Computed values

LiTi4C3ON in R3m | r2SCAN | modulus of rigidity 102 GPa | tensile modulus 258 GPa
Ta4Ga2C in Fd-3m | r2SCAN | modulus of rigidity 124 GPa | tensile modulus 315 GPa